We ran perturbation theory (r2SCAN) on Ga2Sr3P4 in C2/c and found that its electronic permittivity, as AMSET was given it is 8.2.